Calculated properties

r2SCAN+rVV10 predicts that Mo2O2ICl7 (space group P1, triclinic) ((100) in-plane biaxial strain of -0.75%) has a length of lattice vector a of 6.298 Å, a unit-cell edge length b of 6.448 Å, a lattice constant c of 7.876 Å, a volumetric mass density of 3.475 g cm⁻³, an average distance from each atom to its closest neighbor of 2.131 Å and a shortest O nearest-neighbour distance of 1.703 Å.

r2SCAN predicts that Ni2AgCu5 (space group C2/m, monoclinic) has a volume per atom of 11.9 Å³/atom.

r2SCAN predicts that AlB2-type YSi2 has a formation energy per atom of -0.56 eV atom⁻¹.

PBEsol predicts that PbGe2Te3 (space group P21/m, monoclinic) has a volumetric mass density of 7.135 g cm⁻³, an average distance from each atom to its closest neighbor of 2.957 Å, a length of lattice vector a of 7.303 Å, a unit-cell edge length b of 4.200 Å, a lattice constant c of 11.44 Å and a conventional unit-cell parameter β of 102.7 degrees.